## GaN, defect pair of a Ca-on-Ga substitution and a F interstitial defect, charge -1, spin 1/2, about C1 symmetry, nucleus: Ca with 1 F at 2.19 Å and 4 N at 2.22 to 2.40 Å, part of the defect, 2.4 Å from the atom with the most spin
HSE results
Voronoi atomic spin population ρ: 0.031 electrons
integrated s spin density inside the atomic PAW sphere: 0.003 electrons
p contribution to the site's PAW-sphere spin magnetisation: 0.006 electrons
atomic d spin population ρd (PAW sphere): 0.017 electrons

## gas-phase dissociative ionization e⁻ + SbH2(NHtBu) → SbH(NHtBu)⁺ + H + 2 e⁻
r2SCAN-D4//ωB97X-D3(BJ) results
remark: not checked against measurements
thermochemical threshold at 0 K: 9.26 eV

## gas-phase ligand-exchange reaction SiH(OCH3)3 + AlH3 → SiH2(OCH3)2 + AlH2(CH3O)
transition-state theory with Eckart tunneling on ωB97M-V//ωB97X-D3(BJ) results
remark: not checked against measurements; overstated, as the saddle lies below the reactants
log10 k_HPL at 100 °C (k in cm³/molecule/s): -9.7
log10 k_HPL at 200 °C (k in cm³/molecule/s): -10.5
log10 k_HPL at 300 °C (k in cm³/molecule/s): -11.1
log10 k_HPL at 400 °C (k in cm³/molecule/s): -11.5

## Cl:MgZnO2 (Pmc2₁) at [Cl] = 6.6×10²⁰ cm⁻³, i.e. 1.56% of the O sites, ordered alloy, periodic array of neutral dopants, site beside 2 Mg and 2 Zn, at the undoped r2SCAN lattice, a competing form, moved to the site beside 2 Mg and 2 Zn, site symmetry m
r²SCAN results
remark: not checked against measurements
energy relative to the preferred form with site symmetry m: 0.27 eV
⟨dNN⟩ around Cl: 2.379 Å
shortest bond length around Cl: 2.357 Å
longest bond distance from Cl to its first coordination shell: 2.435 Å
Cl displacement from the substitutional site: 0.08 Å

## IrAl (space group Pm-3m, cubic), vacancy-mediated Cr diffusion, substituting for Ir, as a complex with a vacant Ir site
r²SCAN results
remark: not checked against measurements; the ideal crystal is unstable in this method
solute–vacancy binding energy (positive = attractive): 0.15 eV

## CH3CH2OH(a) → CH3CHOH(a) + H(a) on Ru(0001) precovered with 1.3 1,5-COD/nm², 1.59 nm² cell, cod: 1,5-cyclooctadiene
r2SCAN+rVV10//rev-vdW-DF2 results
remark: the same calculation in rev-vdW-DF2 missed its lab check on clean surfaces' barriers
ETS − EIS, with the adsorbed reactant as initial state: 0.77 eV
Ea of the reverse step, with the products adsorbed apart as the reference: 1.02 eV

## gas-phase protolysis TaH2Cp2I + HI → TaHCp2I2 + H2
transition-state theory with Eckart tunneling on PW6B95-D3(BJ)//ωB97X-D3(BJ) results
remark: the same calculation in ωB97M-V missed its lab check on rates
log10 k_HPL at 100 °C (k in cm³/molecule/s): -15.9
log10 k_HPL at 200 °C (k in cm³/molecule/s): -15.3
log10 k_HPL at 300 °C (k in cm³/molecule/s): -14.8
log10 k_HPL at 400 °C (k in cm³/molecule/s): -14.5

## first intermediate in the aqueous cleavage of the Si-Si bond of SiH(OSiH3)2-SiH3 (a cluster model of silicon's native oxide) by F⁻ with NH4⁺, 3 further explicit waters, etchant at 1 mol/L, its parts already together, associative path; at this point: adduct
ωB97M-V/SMD//B3LYP-D4 results
Wiberg bond index of the Si–Si bond to the leaving group: 0.92
net atomic charge of the silicon centre from intrinsic atomic orbitals: 1.24 e
leaving-silicon IAO charge: 0.30 e
Wiberg index of the Si–F bond just formed: 0.41

## fluorine-terminated m-HfO2(001) with a bridging F density of 7.6 nm⁻², As atom (bonded to 3 H, and to Hf of the surface) of intact adsorbed AsH3, surface coverage 0.95 nm⁻²
r2SCAN ΔSCF on r2SCAN+rVV10 geometries results
remark: its lab check passed, but had no case like this; one of several forms of this termination; the surface is metastable, as it has a lower form; its calibration, in a metal, may not carry over
As 3d5/2 core-level binding energy (CLBE, from the surface's pre-adsorption vacuum level, aligned to one measured peak): 48.93 eV

## SiHBr3* → SiBr3* + H* elementary reaction on Si-terminated ZrSi2 ((021) facet, axes c < a < b)
harmonic transition-state theory on RPBE//rev-vdW-DF2 results
log10 of the reverse rate constant in s⁻¹ at 300 °C, per site at unit coverages: 1.9
log₁₀ of the surface reaction probability per collision from the gas phase at 300 °C: -8.9

## reaction Ni(iPr-amd)2* → Ni(iPr-amd)* + iPr-amd* on Al/Ni-terminated NiAl(110) precovered with 3.0 C2H5 per nm², 1.64 nm² cell, iPr-amd: N,N'-diisopropylacetamidinate
r2SCAN+rVV10//rev-vdW-DF2 results
remark: the same calculation in rev-vdW-DF2 missed its lab check on clean surfaces' barriers; the surface itself rearranges; DFT didn't follow the whole path
ETS − EIS, with the adsorbed reactant as initial state: 0.76 eV

## reaction chd* → cyclo[CH2CHCHCHCHCH]* + H* on Rh(111) precovered with 1.3 hfac per nm², 1.57 nm² cell, chd: 1,3-cyclohexadiene, hfac: hexafluoroacetylacetonate
optB88-vdW//rev-vdW-DF2 results
remark: the same calculation in rev-vdW-DF2 missed its lab check on clean surfaces' barriers; the clean surface's cell may differ in width; the clean surface's value is doubtful
ΔETS relative to the clean surface (gas-phase reference for both): -0.28 eV

## the aqueous cleavage of the Si-C bond of SiF3-CH2CH2SiH3 (a cluster model of SiC or SiCO) by acid hydrolysis with H3O⁺, 3 further explicit waters, etchant at 1 mol/L, associative path
ωB97M-V/C-PCM//B3LYP-D4 results
remark: this method missed its lab check; in ωB97M-V/SMD it lies below a neighboring minimum, so is no barrier from that side; probably too high, as the hydronium must stay beside the bond
ΔG of TS1 for Si-O bond formation at 25 °C with respect to the separate reactants: 76.3 kJ/mol

## atomic I adsorbed on Si-terminated PtSi(011) (axes b < a < c) precovered with 17.7 Pt per nm², surface cell area 1.58 nm²
rev-vdW-DF2 results
net Bader charge of the adsorbate: 0.08 e
ΔWF on adsorption: -0.16 eV
highest-frequency harmonic mode of the adsorbate: 117 cm-1

## amorphous Ga2O3 with one added Mo atom, +3 charge state, Fermi level at the middle of the gap, averaged over supercells using the most stable site in each
PBEsol on r2SCAN geometries results
remark: not checked against measurements; a learned potential made the glass; an electronic state is unsure; charge or spin leaves the guest in some cells; this method may prefer other sites
solution energy relative to bulk Mo: -2.68 eV
dissolution energy with respect to a free Mo atom: -9.80 eV

## bare α-Al2O3(0001), reaction SiH4 → SiH3* + H* (dissociative adsorption), 1.37 nm² supercell
rev-vdW-DF2//r2SCAN+rVV10 results
remark: not checked against measurements; other bonds change too
ΔE from reactants at infinite separation to product: -2.13 eV